First-principles data

* Ge1 Ir3 Mg2 (space group R-3m, No. 166): r2SCAN modulus of the iridium nuclear quadrupole coupling e²Qq/h 516 MHz, highest Ir NQR frequency 258 MHz
* Ag1 Au2 Y2 (space group P4/mbm, No. 127): r2SCAN modulus of the gold nuclear quadrupole coupling e²Qq/h 230 MHz, highest Au NQR frequency 116 MHz
* Hg1 K2 O6 Se2 (space group R-3m, No. 166): r2SCAN modulus of the mercury nuclear quadrupole coupling e²Qq/h 80.9 MHz, highest Hg NQR frequency 40.4 MHz
* Ba6 Ir1 Sr8 (space group R-3, No. 148): r2SCAN modulus of the iridium nuclear quadrupole coupling e²Qq/h 18.4 MHz, highest Ir NQR frequency 9.22 MHz
* NiAuSn2 (space group P-3m1): r2SCAN modulus of the gold nuclear quadrupole coupling e²Qq/h 315 MHz, highest Au NQR frequency 157 MHz
* Au1 Na1 Se2 (space group P2<sub>1</sub>/c, No. 14): r2SCAN modulus of the gold nuclear quadrupole coupling e²Qq/h 273 MHz, highest Au NQR frequency 138 MHz
* Au1 Cu1 Se4 Tl2 (space group I-4, No. 82): r2SCAN+rVV10 modulus of the gold nuclear quadrupole coupling e²Qq/h 31.5 MHz, highest Au NQR frequency 15.7 MHz
* Y2Rh2Au (space group P4/mbm): r2SCAN modulus of the gold nuclear quadrupole coupling e²Qq/h 466 MHz, highest Au NQR frequency 233 MHz